Cu2ZnSnSeS3 (space group P1) by r2SCAN → bulk modulus 74 GPa
KLiS (space group P4/nmm) by r²SCAN+rVV10 → bulk modulus 32 GPa